DFT results

Within r²SCAN, Rb<sub>2</sub>K<sub>2</sub>OsO<sub>4</sub> (space group C2/m) is found to have a hole effective mass at 18° from the normal to the bc plane of 34 m_0 and a hole eff. mass (b direction) of 42 m_0.